First-principles data

With r2SCAN meta-GGA, we obtain for a Si dangling bond (backed by two Ge and one O) with added S near the interface of HfO2/SiO2 on Si0.75Ge0.25(001) strained to Si (lower Si0.75Ge0.25 (001) face against SiO2, interface 4, 0.4 Å into Si0.75Ge0.25) (remark: one site in one model; shallow levels aren't counted; a lower structure may be missing) a stable charge state q for EF anywhere in the Si0.75Ge0.25 band gap of -1 e. Calculations on a Ge dangling bond (backed by two Si and one Ge) with added H near the interface of SiO2 on relaxed Si0.75Ge0.25(001) (depth in Si0.75Ge0.25 = 0.9 Å, relative to interface 1) with r2SCAN meta-GGA (remark: one site in one model; shallow levels aren't counted; a lower structure may be missing) yield a stable charge state q for EF anywhere in the Si0.75Ge0.25 band gap of 0.00 e.